Relaxed structures from a DFT study of CH3CH2O adsorbed on Ru(0001) precovered with 1.3 hfac per nm²

They can include metastable forms and reference structures, such as a clean host or a free molecule. Learned potentials proposed many of the starting structures, and made any amorphous part.

A slab (C12F12H7O5Ru100), relaxed in rev-vdW-DF2 with the first 50 atoms held:
136
Lattice="13.5531 0 0 -6.7765 11.7373 0 0 0 25" pbc="T T F"
Ru 0 1.565 6
Ru 2.711 1.565 6
Ru 5.421 1.565 6
Ru 8.132 1.565 6
Ru 10.842 1.565 6
Ru -1.355 3.912 6
Ru 1.355 3.912 6
Ru 4.066 3.912 6
Ru 6.777 3.912 6
Ru 9.487 3.912 6
Ru -2.711 6.26 6
Ru 0 6.26 6
Ru 2.711 6.26 6
Ru 5.421 6.26 6
Ru 8.132 6.26 6
Ru -4.066 8.607 6
Ru -1.355 8.607 6
Ru 1.355 8.607 6
Ru 4.066 8.607 6
Ru 6.776 8.607 6
Ru -5.421 10.955 6
Ru -2.711 10.955 6
Ru 0 10.955 6
Ru 2.711 10.955 6
Ru 5.421 10.955 6
Ru 1.355 0.782 8.138
Ru 4.066 0.782 8.138
Ru 6.777 0.782 8.138
Ru 9.487 0.782 8.138
Ru 12.198 0.782 8.138
Ru 0 3.13 8.138
Ru 2.711 3.13 8.138
Ru 5.421 3.13 8.138
Ru 8.132 3.13 8.138
Ru 10.843 3.13 8.138
Ru -1.355 5.477 8.138
Ru 1.355 5.477 8.138
Ru 4.066 5.477 8.138
Ru 6.777 5.477 8.138
Ru 9.487 5.477 8.138
Ru -2.711 7.825 8.138
Ru 0 7.825 8.138
Ru 2.711 7.825 8.138
Ru 5.421 7.825 8.138
Ru 8.132 7.825 8.138
Ru -4.066 10.172 8.138
Ru -1.355 10.172 8.138
Ru 1.355 10.172 8.138
Ru 4.066 10.172 8.138
Ru 6.777 10.172 8.138
Ru 5.429 1.561 10.244
Ru -0.015 6.249 10.242
Ru 0.008 1.549 10.268
Ru 2.714 1.577 10.27
Ru 8.139 1.569 10.27
Ru 10.833 1.561 10.268
Ru -1.368 3.911 10.256
Ru 1.364 3.914 10.29
Ru 4.062 3.907 10.272
Ru 6.773 3.919 10.268
Ru 9.476 3.915 10.285
Ru -2.716 6.268 10.275
Ru 2.715 6.266 10.29
Ru 5.41 6.262 10.281
Ru 8.131 6.279 10.291
Ru -4.061 8.599 10.303
Ru -1.373 8.618 10.253
Ru 1.373 8.613 10.254
Ru 4.069 8.614 10.281
Ru 6.775 8.607 10.285
Ru 0.001 10.946 10.261
Ru 5.415 10.947 10.285
Ru -5.434 10.954 10.285
Ru -2.731 10.957 10.279
Ru 2.711 10.953 10.282
Ru 6.816 0.81 12.308
Ru 9.452 0.776 12.336
Ru -0.064 3.124 12.309
Ru 8.129 3.115 12.33
Ru 10.845 3.092 12.336
Ru -1.373 5.498 12.346
Ru 1.321 5.511 12.313
Ru 6.783 5.498 12.328
Ru 9.44 5.471 12.335
Ru 0.035 7.825 12.291
Ru 2.734 7.826 12.338
Ru 5.417 7.823 12.341
Ru 8.097 7.848 12.347
Ru -4.088 10.164 12.338
Ru -1.307 10.209 12.335
Ru 4.061 10.178 12.339
Ru 6.761 10.178 12.337
Ru 1.384 0.805 12.355
Ru 4.098 0.759 12.386
Ru 12.182 0.795 12.361
Ru 5.484 3.115 12.389
Ru 4.03 5.48 12.376
Ru 1.3 10.169 12.388
Ru 2.638 3.156 12.457
Ru -2.714 7.825 12.503
O -1.337 2.369 13.857
O 2.148 1.811 14.1
O 3.585 4.252 14.083
O -0.102 9.857 14.075
C 3.384 1.217 14.349
C 4.716 3.478 14.337
O -1.611 5.715 14.331
C -0.286 8.462 14.284
C 4.59 2.028 14.445
C -2.31 6.852 14.511
C -1.739 8.165 14.494
H 5.417 1.543 14.968
F 9.293 5.546 14.955
H -2.299 8.94 15.03
F -4.339 10.84 15.031
F 6.004 5.376 15.069
F 1.949 8.381 15.153
C -1.312 2.451 15.308
C 3.262 0.131 15.414
C 5.607 4.114 15.403
C -3.512 6.61 15.415
C 0.657 8.004 15.396
H 10.095 2.34 15.535
F -4.345 7.666 15.526
H 10.927 0.755 15.594
H -0.39 1.942 15.634
F 6.73 3.387 15.624
H -1.244 3.523 15.555
F 0.659 6.666 15.567
F -2.321 11.315 15.726
C 10.998 1.815 15.884
F 2.73 0.632 16.552
F 4.95 4.217 16.581
F 0.314 8.564 16.587
F -3.111 6.271 16.66
H 11.027 1.872 16.982

A slab (C12F12H7O5Ru100), relaxed in rev-vdW-DF2 with the first 50 atoms held:
136
Lattice="13.5531 0 0 -6.7765 11.7373 0 0 0 25" pbc="T T F"
Ru 0 1.565 6
Ru 2.711 1.565 6
Ru 5.421 1.565 6
Ru 8.132 1.565 6
Ru 10.842 1.565 6
Ru -1.355 3.912 6
Ru 1.355 3.912 6
Ru 4.066 3.912 6
Ru 6.777 3.912 6
Ru 9.487 3.912 6
Ru -2.711 6.26 6
Ru 0 6.26 6
Ru 2.711 6.26 6
Ru 5.421 6.26 6
Ru 8.132 6.26 6
Ru -4.066 8.607 6
Ru -1.355 8.607 6
Ru 1.355 8.607 6
Ru 4.066 8.607 6
Ru 6.776 8.607 6
Ru -5.421 10.955 6
Ru -2.711 10.955 6
Ru 0 10.955 6
Ru 2.711 10.955 6
Ru 5.421 10.955 6
Ru 1.355 0.782 8.138
Ru 4.066 0.782 8.138
Ru 6.777 0.782 8.138
Ru 9.487 0.782 8.138
Ru 12.198 0.782 8.138
Ru 0 3.13 8.138
Ru 2.711 3.13 8.138
Ru 5.421 3.13 8.138
Ru 8.132 3.13 8.138
Ru 10.843 3.13 8.138
Ru -1.355 5.477 8.138
Ru 1.355 5.477 8.138
Ru 4.066 5.477 8.138
Ru 6.777 5.477 8.138
Ru 9.487 5.477 8.138
Ru -2.711 7.825 8.138
Ru 0 7.825 8.138
Ru 2.711 7.825 8.138
Ru 5.421 7.825 8.138
Ru 8.132 7.825 8.138
Ru -4.066 10.172 8.138
Ru -1.355 10.172 8.138
Ru 1.355 10.172 8.138
Ru 4.066 10.172 8.138
Ru 6.777 10.172 8.138
Ru 5.415 1.561 10.248
Ru 10.835 1.539 10.266
Ru 0.007 1.551 10.263
Ru 2.706 1.569 10.268
Ru 8.13 1.571 10.27
Ru -1.344 3.923 10.258
Ru 1.373 3.914 10.292
Ru 4.067 3.915 10.275
Ru 6.773 3.908 10.27
Ru 9.474 3.921 10.295
Ru -2.701 6.269 10.265
Ru 0.007 6.262 10.274
Ru 2.708 6.261 10.29
Ru 5.425 6.26 10.28
Ru 8.123 6.261 10.284
Ru -4.07 8.604 10.271
Ru -1.348 8.621 10.256
Ru 1.361 8.598 10.285
Ru 4.075 8.609 10.289
Ru 6.772 8.611 10.287
Ru -5.424 10.948 10.276
Ru 5.426 10.944 10.284
Ru -2.713 10.951 10.261
Ru 0.01 10.955 10.264
Ru 2.718 10.953 10.282
Ru 1.394 0.752 12.332
Ru 4.031 0.765 12.318
Ru -0.004 3.062 12.326
Ru 2.717 3.108 12.339
Ru 10.907 3.082 12.29
Ru 4.034 5.488 12.334
Ru 9.568 5.506 12.335
Ru 2.753 7.85 12.343
Ru 5.43 7.811 12.338
Ru 8.111 7.844 12.338
Ru -4.063 10.178 12.332
Ru -1.363 10.211 12.321
Ru 1.366 10.151 12.333
Ru 4.069 10.171 12.338
Ru 6.784 10.168 12.341
Ru 6.746 0.744 12.39
Ru 9.453 0.799 12.357
Ru 12.213 0.781 12.363
Ru 5.363 3.116 12.396
Ru 8.196 3.155 12.441
Ru -1.35 5.437 12.411
Ru 1.351 5.441 12.37
Ru 6.815 5.462 12.357
Ru -2.717 7.885 12.381
Ru 0.024 7.881 12.42
O 12.184 2.369 13.857
O 8.683 1.849 14.09
O 7.274 4.279 14.081
O 0.047 5.605 14.063
O -2.754 5.657 14.087
C 7.447 1.255 14.341
C 6.137 3.521 14.339
C -2.641 7.025 14.331
C 6.24 2.072 14.437
C -0.024 6.963 14.358
C -1.316 7.628 14.454
H 5.417 1.592 14.969
F 4.846 5.426 15.049
F 8.621 7.202 15.042
H -1.297 8.578 14.992
F 2.266 7.079 15.102
F 1.798 11.066 15.196
C -1.402 2.518 15.301
C 7.571 0.206 15.44
C 5.248 4.17 15.399
C -3.642 7.481 15.39
H 0.743 2.642 15.524
H -1.58 3.588 15.5
C 0.971 7.312 15.462
F 4.128 3.444 15.635
F -3.567 8.813 15.625
F -0.352 11.235 15.605
H 0.08 0.983 15.663
H 11.285 1.937 15.657
F 0.885 8.602 15.841
C -0.1 2.042 15.902
F 7.851 0.794 16.632
F 5.911 4.291 16.571
F 0.737 6.546 16.557
F -3.418 6.848 16.567
H -0.136 2.15 16.996

A slab (C12F12H7O5Ru100), relaxed in rev-vdW-DF2 with the first 50 atoms held:
136
Lattice="13.5531 0 0 -6.7765 11.7373 0 0 0 25" pbc="T T F"
Ru 0 1.565 6
Ru 2.711 1.565 6
Ru 5.421 1.565 6
Ru 8.132 1.565 6
Ru 10.842 1.565 6
Ru -1.355 3.912 6
Ru 1.355 3.912 6
Ru 4.066 3.912 6
Ru 6.777 3.912 6
Ru 9.487 3.912 6
Ru -2.711 6.26 6
Ru 0 6.26 6
Ru 2.711 6.26 6
Ru 5.421 6.26 6
Ru 8.132 6.26 6
Ru -4.066 8.607 6
Ru -1.355 8.607 6
Ru 1.355 8.607 6
Ru 4.066 8.607 6
Ru 6.776 8.607 6
Ru -5.421 10.955 6
Ru -2.711 10.955 6
Ru 0 10.955 6
Ru 2.711 10.955 6
Ru 5.421 10.955 6
Ru 1.355 0.782 8.138
Ru 4.066 0.782 8.138
Ru 6.777 0.782 8.138
Ru 9.487 0.782 8.138
Ru 12.198 0.782 8.138
Ru 0 3.13 8.138
Ru 2.711 3.13 8.138
Ru 5.421 3.13 8.138
Ru 8.132 3.13 8.138
Ru 10.843 3.13 8.138
Ru -1.355 5.477 8.138
Ru 1.355 5.477 8.138
Ru 4.066 5.477 8.138
Ru 6.777 5.477 8.138
Ru 9.487 5.477 8.138
Ru -2.711 7.825 8.138
Ru 0 7.825 8.138
Ru 2.711 7.825 8.138
Ru 5.421 7.825 8.138
Ru 8.132 7.825 8.138
Ru -4.066 10.172 8.138
Ru -1.355 10.172 8.138
Ru 1.355 10.172 8.138
Ru 4.066 10.172 8.138
Ru 6.777 10.172 8.138
Ru 1.343 3.898 10.238
Ru -0.006 1.55 10.275
Ru 2.716 1.573 10.251
Ru 5.427 1.566 10.27
Ru 8.14 1.568 10.283
Ru 10.832 1.563 10.284
Ru -1.349 3.889 10.25
Ru 4.072 3.915 10.269
Ru 6.776 3.904 10.278
Ru 9.485 3.903 10.279
Ru -2.702 6.243 10.281
Ru 8.136 6.245 10.271
Ru -0.001 6.268 10.255
Ru 2.707 6.26 10.277
Ru 5.42 6.254 10.268
Ru -4.064 8.605 10.316
Ru -1.352 8.612 10.284
Ru 1.363 8.603 10.28
Ru 4.06 8.607 10.293
Ru 6.768 8.616 10.276
Ru 0.003 10.944 10.282
Ru 2.712 10.95 10.282
Ru 5.412 10.945 10.28
Ru -5.413 10.953 10.269
Ru -2.718 10.959 10.268
Ru 6.81 0.797 12.332
Ru 9.489 0.777 12.346
Ru 12.164 0.784 12.332
Ru 0 3.093 12.314
Ru 5.414 3.136 12.336
Ru 8.129 3.123 12.337
Ru 10.839 3.108 12.333
Ru 2.719 3.16 12.311
Ru 4.062 5.441 12.329
Ru 9.502 5.426 12.336
Ru -2.646 7.774 12.339
Ru 5.438 7.801 12.344
Ru 8.098 7.767 12.326
Ru -1.396 10.203 12.345
Ru 1.354 10.216 12.332
Ru 4.068 10.176 12.335
Ru 1.342 0.835 12.383
Ru 4.084 0.854 12.392
Ru -1.354 5.431 12.375
Ru 1.37 5.449 12.36
Ru 6.778 5.486 12.359
Ru 2.666 7.827 12.373
Ru 6.81 10.187 12.355
Ru 0.007 7.9 12.457
Ru -4.064 10.109 12.462
O 6.757 7.002 13.881
O 1.418 7.543 14.13
O -1.437 7.558 14.126
O -5.488 10.376 14.097
O -2.658 10.371 14.09
C 1.396 0.007 14.34
C -2.76 11.734 14.346
C 2.71 0.631 14.442
C -1.321 6.205 14.376
C 1.296 6.179 14.359
C -0.022 5.565 14.461
H -0.03 4.588 14.949
H 2.714 1.592 14.962
F 3.601 5.963 15.019
F 9.907 5.96 14.956
F 6.3 0.134 15.095
F 12.671 0.144 15.106
C 6.68 6.92 15.334
C 5.013 0.445 15.414
C 0.406 0.468 15.407
C -2.357 5.713 15.377
C 2.307 5.682 15.383
H 5.058 8.337 15.495
F 0.45 1.811 15.598
F 4.962 1.783 15.625
F 2.235 4.342 15.576
F -2.27 4.384 15.605
H 6.079 6.028 15.568
H 7.707 6.764 15.696
H 6.691 9.052 15.675
C 6.068 8.177 15.903
F -2.23 6.345 16.564
F 2.123 6.275 16.585
F -6.097 11.62 16.6
F -2.026 11.574 16.595
H 5.986 8.082 16.997

A slab (C12F12H7O5Ru100), relaxed in rev-vdW-DF2 with the first 50 atoms held:
136
Lattice="13.5531 0 0 -6.7765 11.7373 0 0 0 25" pbc="T T F"
Ru 0 1.565 6
Ru 2.711 1.565 6
Ru 5.421 1.565 6
Ru 8.132 1.565 6
Ru 10.842 1.565 6
Ru -1.355 3.912 6
Ru 1.355 3.912 6
Ru 4.066 3.912 6
Ru 6.777 3.912 6
Ru 9.487 3.912 6
Ru -2.711 6.26 6
Ru 0 6.26 6
Ru 2.711 6.26 6
Ru 5.421 6.26 6
Ru 8.132 6.26 6
Ru -4.066 8.607 6
Ru -1.355 8.607 6
Ru 1.355 8.607 6
Ru 4.066 8.607 6
Ru 6.776 8.607 6
Ru -5.421 10.955 6
Ru -2.711 10.955 6
Ru 0 10.955 6
Ru 2.711 10.955 6
Ru 5.421 10.955 6
Ru 1.355 0.782 8.138
Ru 4.066 0.782 8.138
Ru 6.777 0.782 8.138
Ru 9.487 0.782 8.138
Ru 12.198 0.782 8.138
Ru 0 3.13 8.138
Ru 2.711 3.13 8.138
Ru 5.421 3.13 8.138
Ru 8.132 3.13 8.138
Ru 10.843 3.13 8.138
Ru -1.355 5.477 8.138
Ru 1.355 5.477 8.138
Ru 4.066 5.477 8.138
Ru 6.777 5.477 8.138
Ru 9.487 5.477 8.138
Ru -2.711 7.825 8.138
Ru 0 7.825 8.138
Ru 2.711 7.825 8.138
Ru 5.421 7.825 8.138
Ru 8.132 7.825 8.138
Ru -4.066 10.172 8.138
Ru -1.355 10.172 8.138
Ru 1.355 10.172 8.138
Ru 4.066 10.172 8.138
Ru 6.777 10.172 8.138
Ru 2.712 1.573 10.243
Ru -2.73 6.255 10.243
Ru -0.012 1.549 10.276
Ru 5.427 1.559 10.268
Ru 8.146 1.557 10.292
Ru 10.838 1.575 10.304
Ru -1.354 3.895 10.254
Ru 1.35 3.918 10.261
Ru 4.074 3.918 10.269
Ru 6.774 3.901 10.281
Ru 9.491 3.906 10.277
Ru 0.014 6.273 10.255
Ru 2.708 6.262 10.279
Ru 5.412 6.255 10.266
Ru 8.124 6.252 10.259
Ru -4.063 8.614 10.299
Ru -1.346 8.608 10.291
Ru 1.361 8.607 10.281
Ru 4.056 8.606 10.286
Ru 6.766 8.625 10.272
Ru -0.003 10.944 10.282
Ru 5.413 10.945 10.288
Ru -5.412 10.952 10.269
Ru -2.713 10.952 10.272
Ru 2.711 10.953 10.287
Ru 9.493 0.74 12.347
Ru 6.801 0.776 12.329
Ru 12.18 0.769 12.339
Ru 2.76 3.146 12.306
Ru 5.409 3.137 12.331
Ru 8.104 3.095 12.335
Ru 0.056 3.152 12.334
Ru -1.339 5.506 12.291
Ru 4.04 5.452 12.332
Ru 6.74 5.498 12.331
Ru 9.497 5.453 12.347
Ru -2.695 7.779 12.316
Ru 0.016 7.84 12.34
Ru 2.711 7.814 12.339
Ru 8.095 7.772 12.321
Ru 1.355 10.168 12.341
Ru 4.064 10.156 12.338
Ru 1.349 0.826 12.375
Ru 4.084 0.84 12.389
Ru 1.327 5.432 12.39
Ru 5.428 7.799 12.364
Ru -1.369 10.137 12.373
Ru 6.815 10.19 12.358
Ru 10.843 3.125 12.501
Ru -4.071 10.103 12.456
O 6.77 6.981 13.866
O 0.357 4.373 14.072
O -5.469 10.374 14.096
O -2.643 10.366 14.089
C 1.416 0.003 14.343
C -0.945 4.907 14.283
O 9.568 5.126 14.33
C -2.739 11.731 14.342
C 2.73 0.627 14.444
C -1.925 3.795 14.493
C 10.206 3.953 14.51
F 6.335 0.163 15.046
H 2.732 1.588 14.964
H -1.532 2.923 15.027
F 8.102 2.916 14.957
F 12.673 0.223 15.053
F 0.098 6.884 15.156
C 6.751 6.786 15.31
C 0.423 0.446 15.414
C 5.046 0.448 15.396
C 9.398 3.03 15.415
C -0.872 5.951 15.397
F 9.898 1.781 15.521
H 5.88 6.144 15.522
F 4.98 1.782 15.62
H 7.673 6.236 15.557
F -2.032 6.619 15.569
F 0.532 1.763 15.703
H 5.762 8.664 15.723
H 7.546 8.733 15.813
C 6.666 8.112 16.025
F -0.559 5.372 16.587
F -6.158 11.495 16.564
F -1.955 11.561 16.575
F 9.308 3.544 16.661
H 6.617 7.936 17.11
